Computed values

compound  symmetry  system  method  remark  result
AuInGeS3  Cmcm  -  r2SCAN with spin–orbit coupling  The undoped crystal's own electrons and holes change the coefficient by 10 μV/K or more up to 10¹⁸ per cm³ at 900 K, and the second set's often at heavier doping and lower temperature too. Those values hang on the gap, and on giving electrons and holes the same relaxation time. r2SCAN usually makes a gap too narrow. HSE06 gives these bands a gap of 1.23 eV  intrinsic carrier concentration ni at T = 600 K 7.8e+15 cm^-3; intrinsic carrier concentration ni at T = 900 K 2.8e+17 cm^-3
OsPS  P21/c  at 600 K  r2SCAN  -  phonon frequency at which cumulative κ_lat reaches 50% of the total 90 1/cm; phonon frequency at which cumulative κ_lat reaches 90% of the total 166 1/cm
Li3TaO4  P2/c  hole carriers  HSE06 with spin–orbit coupling  -  peak thermoelectric power factor per relaxation time at 300 K 17 ×10¹⁰ W/(m K² s); peak thermoelectric power factor per relaxation time at 600 K 30 ×10¹⁰ W/(m K² s); peak thermoelectric power factor per relaxation time at 900 K 34 ×10¹⁰ W/(m K² s)
YMgGa  P-62m  n-type conduction  HSE06 with spin–orbit coupling  -  peak thermoelectric power factor per relaxation time at 300 K 3.3 ×10¹⁰ W/(m K² s); peak thermoelectric power factor per relaxation time at 600 K 12 ×10¹⁰ W/(m K² s); peak thermoelectric power factor per relaxation time at 900 K 20 ×10¹⁰ W/(m K² s)
PtB  P-3m1  -  PBEsol with spin–orbit coupling  -  critical temperature Tc (Coulomb pseudopotential μ* = 0.10) 0.00 K; critical temperature Tc (Coulomb pseudopotential μ* = 0.16) 0.00 K
NbRh3  Pm-3m  -  r2SCAN  -  average linear thermal expansion coefficient at 1000 K 8.6 ppm/K; average linear thermal expansion coefficient at 1300 K 8.7 ppm/K
Ca4Sb2S  I-42d  n-type conduction  r2SCAN with spin–orbit coupling  The undoped crystal's own electrons and holes change the coefficient by 10 μV/K or more up to 10¹⁸ per cm³ at 900 K, and the second set's often at heavier doping and lower temperature too. Those values hang on the gap, and on giving electrons and holes the same relaxation time. r2SCAN usually makes a gap too narrow. HSE06 gives these bands a gap of 1.60 eV  peak thermoelectric power factor per relaxation time at 300 K 16 ×10¹⁰ W/(m K² s); peak thermoelectric power factor per relaxation time at 600 K 33 ×10¹⁰ W/(m K² s); peak thermoelectric power factor per relaxation time at 900 K 40 ×10¹⁰ W/(m K² s)
Sr3NiIrO6  R-3c  -  HSE06  -  ε∞ 4.48; optical refractive index 2.12; double refraction 0.262; optical reflectivity at photon energies below Eg 0.128; electronic polarizability 19.0 Å³ per formula unit